First-principles data

compound & space group & case & functional & remark & result \\
\hline
β-Si3N4(0001) slab terminated by 6.0 NH2 and 6.0 NH per square nanometer of surface & - & Si atom (in Cl5H5HfN3Si2; bonded to 2 N, 2 Cl and Si) of the adsorbed product of the step Hf-N-H* + Si2Cl6 → Hf-N-Si(SiCl3)Cl2* + HCl (earlier: HfCl4 binds at N-H and loses Cl as HCl, then NH3 replaces the grafted group's Cl with NH2, releasing HCl (three times); SiCl3 = trichlorosilyl), coverage 0.67 per nm² & r2SCAN ΔSCF on r2SCAN+rVV10 geometries & not checked against measurements; the product may have lower forms & Si 2p3/2 core-level shift with respect to Si bound to 3 Cl and another Si in gaseous Si2Cl6 -4.27 eV; initial-state contribution to the Si 2p3/2 core-level shift relative to Si bonded to 3 Cl and Si in gas-phase Si2Cl6 -3.26 eV; Si 2p3/2 final-state shift vs. Si with 3 Cl and one Si as nearest neighbors in Si2Cl6 vapor -1.01 eV \\
wurtzite AlN & P63mc & O on N's site next to Y on Al's site, charge 0, spin 1/2, about C1 symmetry, nucleus: N with 4 Al at 1.87 to 1.90 Å, 1.9 Å from the atom with the most spin & HSE06 & this charge is never the stable one & isotropic hyperfine parameter A_iso of ¹⁴N 35.8 MHz; nitrogen-14 anisotropic hyperfine parameter (A∥ − a)/2 2.16 MHz; ¹⁴N nuclear quadrupole coupling constant -0.20 MHz; electric field gradient asymmetry parameter 0.74; net unpaired spin inside the atomic Voronoi polyhedron 0.061 electrons; PAW-sphere s spin population of the atom 0.011 electrons \\
amorphous phase of In-Ga-Zn-O with 1:3:6 cation stoichiometry & - & O atom (bonded to 2 Ga and 1 Zn; 2.73 Å from the defect) at interstitial H (charge -1; as H on metal; nearest metals Zn at 1.7 Å, Ga at 1.9 Å, Zn at 2.1 Å, Ga at 2.4 Å and Zn at 2.9 Å) & r2SCAN & not checked against measurements; a learned potential made the glass; usually not the lowest form at this charge; without the cell's charged background, about 0.2 eV higher per unit of positive charge; with the core hole its sign may differ & initial-state contribution to the O 1s binding energy shift from the average over O atoms in the defect-free film 0.01 eV; O 1s binding energy shift without final-state effects, relative to the same atom in the absence of the defect -0.13 eV \\
otherwise clean GaP(110) & - & reaction CH3* → CH2* + H* (decomposition of an adsorbed fragment; the group's H moves to a surface P atom that is three or more bonds from its site, and its C atom bonds to a surface Ga atom that is two bonds from its site) at two bonded surface atoms (Ga-CH3 and P-H), 1.25 nm² cell & r2SCAN+rVV10 & its k-points omit Γ, so the gap may be too wide & calculated band gap of the thin slab before the reaction step (surface states included) 1.90 eV; calculated thin-slab band gap including surface states at the transition state 1.62 eV; calculated post-reaction bandgap of the thin slab with surface states included and the products still adsorbed 1.69 eV \\
aqueous reaction Si(NHSiH3)2(NH2)-NHSiH3 + HF2⁻ (Si–N scission, SiN_x cluster model) & - & 3 further explicit waters, etchant at 1 mol/L, associative path & ωB97M-V/SMD//B3LYP-D4 & this method missed its lab check; in ωB97M-V/SMD it lies below a neighboring minimum, so is no barrier from that side & G_rel of the 2nd TS (2 H transfers, T = 25 °C, zero at isolated reactants) 43.1 kJ mol⁻¹ \\
amorphous oxide of In and Zn in the atomic ratio 2:1 & - & O atom (bonded to 1 In and 3 Zn at 1.93 to 2.14 Å), defect-free, quenched sample 8 & LAK on r2SCAN geometries & such values missed their lab check; a learned potential made the glass & ¹⁷O NMR quadrupolar coupling parameter C_Q 2.10 MHz \\
zinc-blende Ge0.5Si0.5 & - & Au incorporated on the Ge sublattice, ordered model, charge +1 & r2SCAN & rough, as its electronic state depends on the k-points & Au off-centering distance d_off 0.13 angstrom \\
zinc-blende BP & F-43m & interstitial As atom, charge +1, no free-carrier scattering, 1e20 defects/cm³, 300 K, relaxation-time approximation & r2SCAN + T-matrix and Boltzmann transport & this method missed its lab check on dopants that give free carriers & ν at 50% cumulative κL 5.3 THz; phonon mean-free-path threshold below which 50% of heat conduction occurs 72 nm \\
ordered Mg0.75Cd0.25Te & P-43m & N incorporated on the Te sublattice, an ordered alloy & DD-RSH-CAM & a lower state may be missing; this method missed its lab check on levels & zero-phonon line (ZPL) for electron capture at q = 0 2.46 eV; reorganisation energy λ for electron capture by a centre of charge 0 1.82 eV; average vibrational quantum for electron capture by a centre of charge 0 20 meV; lower bound on the electron–phonon coupling strength (Huang–Rhys S) for electron capture at defect charge 0 89.1; classical NMP barrier (e⁻ capture, initial charge state 0) 0.06 eV \\
C_N near the interface of the SiO2-capped polar faces of GaN & - & 3.9 Å into the GaN from interface 1, the Ga face, (0001), of GaN against SiO2 & TASK & one site in one model; shallow levels aren't counted & equilibrium trap charge state with the Fermi level at Ev of GaN 0.00 e; stable charge q at the GaN conduction-band edge Fermi level position -1 e \\
VSi2 & P6222 & Br bound to the Si vacancy, Br next to 5 V and 9 Si & PBEsol on rescaled r2SCAN geometries & not checked against measurements; the lowest interstitial has a host atom off its site, which may take a high barrier to reach; in the undisturbed crystal it would dissolve less, bind to vacancies much more strongly and perhaps move faster & interstitial Br–vacancy binding energy without zero-point correction (positive = attractive) 6.93 eV; vacancy trap binding energy for the bromine interstitial (attraction positive, r2SCAN ZPVE included) 6.93 eV \\
Ti2CN & I41/amd & Ni_{i} migration, an ordered alloy & HSE06 on r2SCAN geometries & not checked against measurements; a hybrid on so coarse a k-mesh is unreliable in a metal & migration energy along [100] 1.35 eV \\
amorphous Ga-Zn oxide (Ga:Zn = 5:1) & - & Ga atom (bonded to 5 O at 1.88 to 2.06 Å), defect-free, quenched sample 3 & r2SCAN with semicore states & such values missed their lab check; a learned potential made the glass & C_Q (e²qQ/h) of ⁷¹Ga 21.9 MHz \\
otherwise Cl-covered Ge(001)-2×1 & - & reaction BCl3(g) → BCl2* + Cl* (dissociative adsorption) at the two atoms of one dimer (bare Ge and bare Ge), 2.56 nm² cell & rev-vdW-DF2//r2SCAN+rVV10 & r2SCAN+rVV10 missed its lab check on barriers; a barrierless path may exist & ΔE‡ (from the adsorbed state) 0.19 eV; transition state energy with respect to the isolated reactants -0.30 eV; reverse reaction barrier 0.51 eV; overall activation energy, largest rise from any state to a later one 0.19 eV \\
gaseous Ti(vinyl)(NMe2)3⁻ & - & doublet, anion of: tris(dimethylamido)(vinyl)titanium & ωB97X-D3(BJ) & - & Hirshfeld partial charge on titanium 0.42 e; Hirshfeld charge on the vinyl group -0.41 e; minimum Hirshfeld charge of any NMe2 ligand -0.34 e; maximum Hirshfeld group charge q(NMe2) of an individual dimethylamido ligand -0.32 e; integrated spin density on the Ti atom (Hirshfeld partitioning) 0.86; Hirshfeld spin on the vinyl (C2H3) fragment 0.06 \\
amorphous In-Ga oxide (In:Ga = 1:5) & - & 12 In atoms, defect-free, quenched sample 5 & r2SCAN & not checked against measurements; a learned potential made the glass & In 1s XPS binding energy shift from the all-In average (initial-state approximation, mean of the 5 sites coordinated to 5 O) 0.16 eV; In 1s XPS binding energy shift from the all-In average (initial-state approximation, mean of the 7 sites coordinated to 6 O) -0.11 eV \\
bare wurtzite ZnO(10-10) & - & ordered monolayer of the phosphonic acid C11H26NO3P (R-PO(OH)2 → RPO3H* + H*, R = 11-aminoundecyl, H* on a surface anion), 2.98 molecules per nm², 1 per cell & BEEF-vdW on rev-vdW-DF2 geometries & this kind of calculation missed its lab check; such changes were mostly too negative & ΔWF upon coating (vacuum-level offset, band bending not included) -1.24 eV \\
the reaction Mo(C6H6)2* → Mo(cyclo[CCHCHCHCHCH])(C6H6)* + H* on Mo(110) & - & - & harmonic transition-state theory on r2SCAN+rVV10//rev-vdW-DF2 & the same calculation in rev-vdW-DF2 missed its lab check on barriers; an adsorbate's ring lies on the surface, and has nearly left its metal & lg(k_rev/s⁻¹) at 300 °C, site-normalised, unit coverages -26.5 \\
amorphous phase of In-Ga-Zn-O with 2:3:1 cation stoichiometry & - & O atom (of those within 4 Å) whose 1s level changes most at an O vacancy holding one H (charge -1; with two electrons trapped on metals) & HSE06 on r2SCAN geometries & such values missed their lab check; a learned potential made the glass; some sites may ionize in a larger cell; some sites aren't minima in HSE06; some sites include a lasting rearrangement of the glass; most sites are probably less stable than at charge +1 & mean magnitude of the nuclear quadrupole coupling constant C_Q of ¹⁷O over the 6 sites bonded to 2 In, 1 Ga and 1 Zn 2.75 MHz; absolute value of C_Q(¹⁷O), averaged over the 3 sites with 1 In + 2 Ga coordination 5.75 MHz; mean magnitude of the nuclear quadrupole coupling constant C_Q of ¹⁷O over the 3 sites bonded to 1 In, 1 Ga and 1 Zn 4.15 MHz \\
SiF3(SiH3) + S(O)2(OH)(OOH) → SiF3(OSiH3) + H2SO4 (in water) & - & undissociated molecules at 1 mol/L in pure water, no explicit solvent & r2SCAN-D4/SMD//B3LYP-D4 & checked against only a few measurements & Gibbs free energy of reaction at 25 °C -540.9 kJ mol⁻¹ \\
Si2Cl6 adsorbed on amine-functionalized monoclinic HfO2(001) with bridging NH2 and bridging OH at 3.8 and 3.8 per nm², respectively & - & coverage 0.95 per nm², intact & RPBE-D3//r2SCAN+rVV10 & not checked against measurements; the surface is metastable, as it has a lower form & adsorption energy, negative when adsorption is favourable -1.16 eV \\
fourth transition state in the aqueous cleavage of the Si-O bond of Si(NH2)2(OH)-OSiH3 (a cluster model of silicon oxynitride) by water (helped by NH3) & - & 3 further explicit waters, etchant at 1 mol/L, associative path; at this point: 2 H transfers & ωB97M-V/SMD//B3LYP-D4 & - & Si-O WBO (bond to leaving group) 0.67; IAO charge on the central Si atom 1.83 e; IAO-derived partial atomic charge on the O being displaced -1.02 e \\
F_O in amorphous Ga-Zn oxide (Ga:Zn = 1:2) & - & mean over 4 sites with 1 Ga + 2 Zn around the defect's anion & HSE06 & a learned potential made the glass; not checked against measurements; a lower hop is often missed; one hop doesn't show how mobile it is; the sites that gave a value needn't be typical & lowest single-jump migration energy of F (charge +1) 1.95 eV \\
the aqueous cleavage of the Si-O bond of Si(OH)3-OAl(OH)3⁻ (a cluster model of a silicate of Al) by OH⁻ & - & 3 further explicit waters, etchant at 1 mol/L, associative path & r2SCAN-D4/SMD//B3LYP-D4 & this method missed its lab check; continuum solvation is poor at so high a charge; includes the metal's uptake of water; the metal may hold too few waters; forms with a further bridge, which can be much lower, were left out & G(product complex) − G(separated reactants) at 25 °C 3.5 kJ mol⁻¹ \\
Al & Fm-3m & Ar randomly substituted for Al, 2.9 per 100 lattice sites & PBEsol & many defects may have changed form on relaxing & minimum interatomic distance r_min for Ar-Ar pairs 2.68 angstrom; smallest separation between any argon atom and its nearest aluminum neighbour 2.80 angstrom; minimum interatomic distance r_min for Al-Al pairs 2.57 angstrom \\
amorphous SiO2 with 4.1 Si-CH3 per nm² & - & recoil ejection of Si(CH3) from the surface, kick along the outward normal to the group Si(CH3) as a whole, which has 3 Si-O bonds to the surface and whose Si lies 2.25 Å below the highest atom, 1.45 nm² cell at 0 K & PBEsol on r2SCAN geometries & not checked against measurements; a learned potential made the glass & energy required to fully detach neutral Si(CH3) without re-optimisation of either fragment 15.58 eV \\
NiAl (CsCl structure) Σ3 (111)[1-10] STGB containing Mg substituted for Al & - & 7.04 solute atoms per nm² & r2SCAN & - & minimum Mg–Ni separation 2.66 angstrom; minimum Mg–Al separation 2.99 angstrom; net Bader charge of the Mg solute atom 1.60 e; grain boundary expansion relative to the clean boundary, measured along the boundary normal 0.22 angstrom \\
glassy Ga2O3 & - & Ga atom (bonded to 5 O; 2.45 Å from the defect) at interstitial H (charge +1; as a hydroxyl; nearest metals Ga at 2.4 Å, Ga at 2.4 Å, Ga at 2.5 Å, Ga at 2.5 Å and Ga at 2.6 Å) & r2SCAN & such values missed their lab check; a learned potential made the glass; the sign means little, as η is near 1 & C_Q (e²qQ/h) of ⁷¹Ga 28.8 MHz; quadrupolar asymmetry parameter ηQ 0.93 \\
interstitial H near the interface of pseudomorphic In0.5Ga0.5As on InP(001) & - & 7.0 Å into the InP from interface 1, bonded to 1 P at charge +1, bonded to 1 In at charge -1 & HSE06 & one site in one model; one charge is only metastable; its depth differs with its charge; this method missed its lab check; includes rebonding & defect level above the In0.5Ga0.5As VBM for a change of charge from 0 to -1 with atoms frozen in the initial-state geometry 1.39 eV; E_relax after vertical transition (0 → -1) 0.87 eV; ΔQ (0/-1) 8.3 amu^½ Å \\
gas-phase dissociative ionization e⁻ + TiCl(NMe2) → TiCl + NMe2⁺ (rearranged) + 2 e⁻ & - & - & r2SCAN-D4//ωB97X-D3(BJ) & not checked against measurements & minimum energy thermochemically required for the reaction at 0 K 9.49 eV \\
amorphous oxide of In and Ga in the atomic ratio 2:1 & - & Ga atom (bonded to 4 O; 2.83 Å from the defect) at interstitial H (charge -1; as H on metal; nearest metals In at 1.8 Å, Ga at 2.5 Å, Ga at 2.8 Å, Ga at 2.9 Å and Ga at 3.0 Å) & r2SCAN & not checked against measurements; a learned potential made the glass; usually not the lowest form at this charge; includes a lasting rearrangement of the glass; without the cell's charged background, about 0.2 eV higher per unit of positive charge; with the core hole its sign may differ & initial-state contribution to the Ga 1s binding energy shift from the average over Ga atoms in the defect-free film 0.25 eV; Ga 1s binding energy shift without final-state effects, relative to the same atom in the absence of the defect -0.01 eV \\
TiB2 & P6/mmm & C_{i} migration, in the slowest direction, along [001] & r2SCAN + harmonic transition-state theory & not checked against measurements; one hop wasn't confirmed by a DFT saddle, so a barrier may be higher; most of the impurity would be trapped at vacancies, so a measured diffusivity would be lower; reaching this path from the most stable site may cost more & log₁₀[D(100 °C)/(m² s⁻¹)] -14.6; log₁₀[D(400 °C)/(m² s⁻¹)] -10.8; log₁₀[D(800 °C)/(m² s⁻¹)] -9.1; apparent activation energy of the diffusion coefficient at 400 °C 0.63 eV; log₁₀[D₀/(m² s⁻¹)] at 400 °C -6.1 \\